Simulation summary

Formula; Symmetry; System; Functional; net unpaired spin inside the atomic Voronoi polyhedron [electrons]
beta-Si3N4; P63/m, no. 176; Ti substituting for Si paired with C substituting for Si, charge -3, spin 1/2, about C1 symmetry, nucleus: Si with 4 N at 1.70 to 1.76 Å, 2.95 Å from the atom with the most spin; PBEsol on HSE06 geometries; 0.002